Calculations on ordered CdSi0.5Ge0.5PAs [P1] with GGA-PBEsol yield a ΔH_mix relative to CdSiPAs (Cc) and CdGePAs (Cc) of -0.175 meV atom⁻¹.